First-principles data

Task: estimate the r2SCAN+rVV10 result for (cyclopentadienyl)tris(dimethylamido)hafnium adsorbed on a full inhibitor layer of benzenethiol (bound by PhSH + OH* → C6H5S* + H2O; 4.2 per nm²), less one molecule per cell, on amorphous HfO2 with 6.7 OH per nm² (1.19 nm² cell) (remark: one patch of a glass that a learned potential made).
Answer: minimum interatomic distance between H of the adsorbed molecule and S of the inhibitor layer 2.73 Å, precursor Hf height above the top non-hydrogen atom of the undisturbed layer 1.4 Å and Bader net charge of the adsorbate -0.01 e

Q: What does r2SCAN+rVV10 give for tricarbonyl(trimethylenemethane)ruthenium adsorbed on a full inhibitor layer of ethanethiol (bound by EtSH → C2H5S* + ½ H2; 5.0 per nm²) on clean (100)-oriented TiN surface (surface cell area 1.78 nm²) (remark: its electronic state is in doubt)?
A: The minimum interatomic distance between H of the adsorbed molecule and S of the inhibitor layer is 3.00 Å, the precursor Ru height above the top non-hydrogen atom of the undisturbed layer is 3.1 Å and the Bader net charge of the adsorbate is -0.01 e.